Calculated properties

HfWCN (space group R3m) was studied in DFT-PBE, where its energy of formation equals -0.67 eV per atom. Within DFT-PBEsol, Ni8Ge3Si (space group #25) is found to have an energy of formation of -0.40 eV per atom. tetragonal titanium(II) hydride was studied in MACE-MPA-0 (machine-learned potential) (remark: doubtful: it relaxed to a cell whose proportions differ from the given one's by over 8%), where its energy of formation equals -0.57 eV per atom. In experiments on it, the formation enthalpy is -144.3 kJ/mol, or -0.4985 eV/atom (298.15 K). In3GaAsSb3 (space group Pmm2) was studied in DFT-PBEsol, where its energy of formation equals -0.10 eV per atom. Co7Ru (space group #229) was studied in SevenNet-l3i5 (machine-learned potential), where its energy of formation equals 0.15 eV per atom. Within MACE-MPA-0 (machine-learned potential), Hf3MoN2 (space group #38) is found to have an energy of formation of -1.07 eV per atom. Within DFT-PBE, Hg2SSe (space group P3m1) (remark: doubtful: it includes the strain energy of another functional's geometry) is found to have an energy of formation of -0.14 eV per atom. Al2GeSiO7 (space group #8) was studied in DFT-PBE, where its energy of formation equals -2.50 eV per atom. ZnS (space group P63/mmc) was studied in DFT (LDA) (remark: doubtful: it includes the strain energy of another functional's geometry), where its energy of formation equals -0.60 eV per atom. Measurements on ZnS (sphalerite, F-43m) find a formation enthalpy of -205.98 kJ/mol (298.15 K). InAl3B2N6 (space group #8) was studied in rev-vdW-DF2, where its energy of formation equals -0.79 eV per atom. Ba2Nb2O7 (space group #36) was studied in SCAN (remark: doubtful: it includes the strain energy of another functional's geometry), where its energy of formation equals -3.26 eV per atom. Within DFT-PBEsol, Al4P3As (space group #115) is found to have an energy of formation of -0.54 eV per atom.